| Formula | Space group | System | Theory | Remark | Result | lab value |
|---|---|---|---|---|---|---|
| HgCu2GeSe2Te2(110) slab | Fmm2 | t_film = 8.9 Å | GGA-PBEsol | doubtful: the gap is so narrow that the bands may be crossed or inverted | calculated band gap 0.0 eV | - |
| aluminum zirconium titanium oxide (Al4Zr2TiO12) | R-3 | - | rigid-ion Morse (force field) | - | shear modulus (Hill average) 123.4 GPa; Young's modulus (Hill average) 317.3 GPa; elastic constant C11 447.4 GPa; elastic constant C12 174.3 GPa; elastic constant C13 156.2 GPa; elastic constant C33 369.6 GPa | - |
| GaAl3In2As4Sb2 | P1 | - | GGA-PBEsol | doubtful: it relaxed to a cell whose proportions differ from the given one's by over 8% | mean electron mass 0.05 m_e | - |
| barium calcium silicide (BaCaSi) | Pnma | (010) surface, t_film = 10.0 Å | r2SCAN+D3(BJ)-ATM | - | surface energy 0.8 J/m2 | - |
| Ti6Ru5Ir | Immm | (001) surface, 6.5 Å film | HISS | - | work function 4.6 eV | - |
| W6Ag | C2/m | (100) surface, 9.4 Å film | optB88-vdW | - | calculated band gap 0.0 eV | - |
| Nb-Ir-Al compound NbIr4Al5 | P4/mmm | (110) surface, t_film = 8.4 Å | HSE | doubtful: it includes the strain energy of another functional's geometry | surface energy 2.2 J/m2 | - |
| ScPdCu3Ni | R3m | - | HSE | doubtful: it includes the strain energy of another functional's geometry | energy of mixing from ScPdNi4 and ScPdCu4 in the F-43m structure -19.32 meV/atom | - |
| zinc-blende indium(III) phosphide | - | - | MACE-MPA-0 (machine-learned potential) | - | bulk modulus 69 GPa | bulk modulus = 71 GPa (cubic) |
| ordered GeS0.25Se0.5Te0.25 | Pm | - | LDA | doubtful: it includes the strain energy of another functional's geometry | energy of formation -0.2 eV/atom | - |
| ThTlTe2Br | P21/m | (010) surface, 6.7 Å film | GGA-PBEsol | - | calculated smallest direct gap 1.158 eV | - |
| rhodium sulfide (Rh3S8) | R-3 | - | GGA-PBEsol | - | volume 16 Å³/atom | - |
| Mn2Fe3Ge3 | R-3m | - | rVV10 | doubtful | volume 12 Å³/atom | - |
| Pt2Si | P-62m | Cr substituting for Si (site 1 of 2), 16.7% Cr | HSE | doubtful: this method may have relaxed the cell to another structure than the given one | net spin moment of the cell 2.979 μB; largest spin moment on one atom 3.069 μB | - |
| Zr-Cu-Ga compound ZrCu2Ga | Fm-3m | substitutional silicon impurity at the gallium site (SiGa), sublattice concentration 1/8 | GGA-PBEsol | - | substitution energy 0.4 eV | - |
| Y-Sc-Ni compound YSc2Ni3 | - | (110) film, roughly 9 angstroms thick | HISS | - | calculated band gap 0.0 eV | - |